* bare W(110) slab, reaction Hf(NMe2)4 → C8H23HfN4* + H* (by C-H scission; Hf(NMe2)4 = tetrakis(dimethylamido)hafnium) at a full inhibitor layer of diethyl sulfide (bound by Et2S → C2H5S* + C2H5*; 2.7 per nm²), A = 1.48 nm², P = 10 Pa: transition-state theory on optB88-vdW//r2SCAN+rVV10 (remark: not checked against measurements; the inhibitors move aside, over an unknown barrier; with estimated vibrations) Arrhenius activation energy referenced to the adsorbed state at 250 °C 1.42 eV, common logarithm of the forward reaction rate coefficient (per second, from the adsorbed state) at 250 °C -5.1, decadic logarithm of the reverse reaction rate constant, k in s⁻¹, at 250 °C 6.0, log10 of the reactive sticking coefficient at 250 °C -16.3
* bare Mo(110) slab, reaction HfCl4 → HfCl3* + Cl* at a full inhibitor layer of acetylacetone (enol) (bound by Hacac → C5H7O2* + ½ H2; 3.3 per nm²), less one molecule per cell,, A = 1.54 nm², P = 10 Pa: transition-state theory on r2SCAN+rVV10 (remark: not checked against measurements; with estimated vibrations) Arrhenius activation energy referenced to the adsorbed state at 250 °C 0.12 eV, log10 of the forward prefactor in s⁻¹ at 250 °C, with the adsorbed state as the initial state 13.1, common logarithm of the forward reaction rate coefficient (per second, from the adsorbed state) at 250 °C 11.9, decadic logarithm of the reverse reaction rate constant, k in s⁻¹, at 250 °C 10.0, log10 of the site-normalised forward rate (s⁻¹) at 250 °C, reverse step neglected 4.1
* a-SiO₂ with a Si-CH₃ coverage of 4.1 nm⁻², reaction HfCl4 → HfCl3* + Cl* (opening one of the surface's Si-O bonds), A = 1.45 nm², P = 10 Pa: transition-state theory on r2SCAN+rVV10 (remark: this method missed its lab check on sticking probabilities; an unconfirmed saddle; may include the release of crowding strain; one patch of a glass that a learned potential made; the slab may have a lower form; with estimated vibrations) Arrhenius activation energy referenced to the adsorbed state at 250 °C 1.96 eV, log10 of the forward prefactor in s⁻¹ at 250 °C, with the adsorbed state as the initial state 13.2, common logarithm of the forward reaction rate coefficient (per second, from the adsorbed state) at 250 °C -5.8, decadic logarithm of the reverse reaction rate constant, k in s⁻¹, at 250 °C -9.6, log10 of the reactive sticking coefficient at 250 °C -14.5
* amorphous Al₂O₃ with 7.2 OH per 100 Å² of surface, reaction [C2H5O]* + MoF6 → F* + [C2H5O]MoF5 at a full inhibitor layer of ethanol (bound by EtOH + OH* → C2H5O* + H2O; 5.4 per nm²), A = 1.11 nm², P = 10 Pa: transition-state theory on HSE06-D3(BJ)//r2SCAN+rVV10 (remark: not checked against measurements; a higher saddle may lie on the way; from a constrained structure, not a true saddle; one patch of a glass that a learned potential made; the slab has a lower form; with estimated vibrations) Arrhenius activation energy referenced to the adsorbed state at 400 °C 0.36 eV, common logarithm of the forward reaction rate coefficient (per second, from the adsorbed state) at 400 °C 10.5, decadic logarithm of the reverse reaction rate constant, k in s⁻¹, at 400 °C 1.8, log10 of the reactive sticking coefficient at 400 °C -5.1
* Si(100)-(2×1), with one H on each dimer atom, reaction Ru(tmm)(CO)3 → Ru(tmm)(CO)2* + CO (Ru(tmm)(CO)3 = tricarbonyl(trimethylenemethane)ruthenium) at a full inhibitor layer of butylphosphonic acid (bound by BuPO3H2 + H* → PC4H10O3* + H2; 5.1 per nm²), 1.18 nm² cell, gas at 10 Pa: transition-state theory on HSE06-D3(BJ)//r2SCAN+rVV10 (remark: not checked against measurements; a surface atom is drawn up, over an unknown barrier; from a constrained structure, not a true saddle; its electronic state is in doubt; other bonds change too; with estimated vibrations) Arrhenius activation energy referenced to the adsorbed state at 250 °C 6.09 eV, common logarithm of the forward reaction rate coefficient (per second, from the adsorbed state) at 250 °C -44.3, log10 of the reactive sticking coefficient at 250 °C -57.8
* TiN(111), with a full layer of O in the places of the next N, and H on one O in three, reaction O-H* + TiCl4 → O-TiCl3* + HCl, 0.93 nm² cell, gas at 10 Pa: transition-state theory on rev-vdW-DF2//r2SCAN+rVV10 (remark: this method missed its lab check on sticking probabilities; a structure isn't fully relaxed) Arrhenius activation energy referenced to the adsorbed state at 250 °C 0.47 eV, common logarithm of the forward reaction rate coefficient (per second, from the adsorbed state) at 250 °C 9.3, decadic logarithm of the reverse reaction rate constant, k in s⁻¹, at 250 °C 9.4, log10 of the reactive sticking coefficient at 250 °C -1.8
* bare Cu(111) slab, reaction HfCp(NMe2)3 → C11H22HfN3* + H* (by C-H scission; HfCp(NMe2)3 = (cyclopentadienyl)tris(dimethylamido)hafnium) at a full inhibitor layer of 1,2,4-triazole (bound by triazole → C2H2N3* + ½ H2; 5.4 per nm²), less one molecule per cell,, A = 1.48 nm², P = 10 Pa: transition-state theory on rev-vdW-DF2//r2SCAN+rVV10 (remark: not checked against measurements; the inhibitors move aside, over an unknown barrier; with estimated vibrations) Arrhenius activation energy referenced to the adsorbed state at 250 °C 0.77 eV, common logarithm of the forward reaction rate coefficient (per second, from the adsorbed state) at 250 °C 5.7, decadic logarithm of the reverse reaction rate constant, k in s⁻¹, at 250 °C 5.4, log10 of the reactive sticking coefficient at 250 °C -2.5
* bare Ru(0001) slab, reaction C5HF6O2* + H2O → Hhfac + OH* at a full inhibitor layer of hexafluoroacetylacetone (enol) (bound by Hhfac → C5HO2F6* + ½ H2; 2.5 per nm²), A = 1.57 nm², P = 10 Pa: transition-state theory on rev-vdW-DF2//r2SCAN+rVV10 (remark: r2SCAN+rVV10 missed its lab check on layers' densities and losses; includes a rearrangement of the surface) Arrhenius activation energy referenced to the adsorbed state at 250 °C 0.74 eV, common logarithm of the forward reaction rate coefficient (per second, from the adsorbed state) at 250 °C 5.7
* non-crystalline Si₃N₄ with 4.3 surface NH₂ and 4.3 surface NH per square nanometer, reaction [C6H5S]* + HfCp(NMe2)3 → NMe2* + [C6H5S]Hf(C5H5)(NMe2)2 (HfCp(NMe2)3 = (cyclopentadienyl)tris(dimethylamido)hafnium) at a full inhibitor layer of benzenethiol (bound by PhSH + NH2* → C6H5S* + NH3; 3.4 per nm²), A = 1.16 nm², P = 10 Pa: transition-state theory on optB88-vdW//r2SCAN+rVV10 (remark: not checked against measurements; from a constrained structure, not a true saddle; its edge-sharing tetrahedra may be unusually reactive; one patch of a glass that a learned potential made; the slab has a lower form; with estimated vibrations) Arrhenius activation energy referenced to the adsorbed state at 250 °C 5.69 eV, common logarithm of the forward reaction rate coefficient (per second, from the adsorbed state) at 250 °C -43.9, log10 of the reactive sticking coefficient at 250 °C -54.5
* amorphous HfO₂ with 6.7 OH per 100 Å² of surface, reaction EtI → I* + C2H5* (EtI = iodoethane), A = 1.19 nm², P = 10 Pa: transition-state theory on HSE06-D3(BJ)//r2SCAN+rVV10 (remark: r2SCAN+rVV10 missed its lab check on sticking probabilities; one patch of a glass that a learned potential made; with estimated vibrations) Arrhenius activation energy referenced to the adsorbed state at 250 °C 1.27 eV, common logarithm of the forward reaction rate coefficient (per second, from the adsorbed state) at 250 °C 0.6, decadic logarithm of the reverse reaction rate constant, k in s⁻¹, at 250 °C -5.0, log10 of the site-normalised forward rate (s⁻¹) at 250 °C, reverse step neglected -2.5
* model native oxide of Mo: a-MoO₃, 4.1 OH nm⁻², reaction O-H* + HfCpCl3 → O-Hf(C5H5)Cl2* + HCl (HfCpCl3 = trichloro(cyclopentadienyl)hafnium), A = 1.46 nm², P = 10 Pa: transition-state theory on HSE06-D3(BJ)//r2SCAN+rVV10 (remark: r2SCAN+rVV10 missed its lab check on sticking probabilities; one patch of a glass that a learned potential made) Arrhenius activation energy referenced to the adsorbed state at 250 °C 0.40 eV, common logarithm of the forward reaction rate coefficient (per second, from the adsorbed state) at 250 °C 8.6, decadic logarithm of the reverse reaction rate constant, k in s⁻¹, at 250 °C 12.2, log10 of the reactive sticking coefficient at 250 °C -3.4
* amorphous TiO₂ with 4.1 OH per 100 Å² of surface, reaction O-H* + Mo(PhEt)2 → O-Mo(PhEt)(PhEt·H)* (Mo(PhEt)2 = bis(ethylbenzene)molybdenum), A = 1.46 nm², P = 10 Pa: transition-state theory on optB88-vdW//r2SCAN+rVV10 (remark: r2SCAN+rVV10 missed its lab check on sticking probabilities; a lower path may exist; a spin crossing wasn't calculated; a structure isn't fully relaxed; an electron probably moves on adsorption; its electronic state is in doubt; one patch of a glass that a learned potential made; the adsorbed molecule is an ion; the path was followed in a higher electronic state) Arrhenius activation energy referenced to the adsorbed state at 250 °C 1.30 eV, common logarithm of the forward reaction rate coefficient (per second, from the adsorbed state) at 250 °C -0.1, log10 of the site-normalised forward rate (s⁻¹) at 250 °C, reverse step neglected -0.1
* monoclinic ZrO₂(-111), hydroxylated (4.5 bridging OH per nm²), reaction Mo(CO)6 → Mo(CO)5* + CO, A = 1.33 nm², P = 10 Pa: transition-state theory on ωB97M-V//r2SCAN+rVV10 (remark: r2SCAN+rVV10 missed its lab check on sticking probabilities) Arrhenius activation energy referenced to the adsorbed state at 250 °C 1.11 eV, common logarithm of the forward reaction rate coefficient (per second, from the adsorbed state) at 250 °C 1.9, decadic logarithm of the reverse reaction rate constant, k in s⁻¹, at 250 °C 5.9, log10 of the reactive sticking coefficient at 250 °C -8.9
* amorphous Ta₂O₅ with 4.7 OH per 100 Å² of surface, reaction O-[C3H9Si]* + Ru(EtCp)2 → O-Ru(EtCp)* + [C3H9Si]EtCp (Ru(EtCp)2 = bis(ethylcyclopentadienyl)ruthenium) at a full inhibitor layer of (dimethylamino)trimethylsilane (bound by SiMe3(NMe2) + H* → SiC3H9* + C2H7N; 3.9 per nm²), A = 1.27 nm², P = 10 Pa: transition-state theory on ωB97M-V//r2SCAN+rVV10 (remark: not checked against measurements; crowded by its periodic images; from a constrained structure, not a true saddle; one patch of a glass that a learned potential made; the slab has a lower form; with estimated vibrations) Arrhenius activation energy referenced to the adsorbed state at 250 °C 6.62 eV, common logarithm of the forward reaction rate coefficient (per second, from the adsorbed state) at 250 °C -51.8
* bare Pt(111) slab, reaction Ru(tmm)(CO)3 → Ru(tmm)(CO)2* + CO* (Ru(tmm)(CO)3 = tricarbonyl(trimethylenemethane)ruthenium) at a full inhibitor layer of aniline (bound by aniline → aniline*; 1.8 per nm²), less one molecule per cell,, A = 1.67 nm², P = 10 Pa: transition-state theory on optB88-vdW//r2SCAN+rVV10 (remark: not checked against measurements; with estimated vibrations) Arrhenius activation energy referenced to the adsorbed state at 250 °C 0.32 eV, common logarithm of the forward reaction rate coefficient (per second, from the adsorbed state) at 250 °C 10.0, decadic logarithm of the reverse reaction rate constant, k in s⁻¹, at 250 °C 8.0, log10 of the site-normalised forward rate (s⁻¹) at 250 °C, reverse step neglected 4.2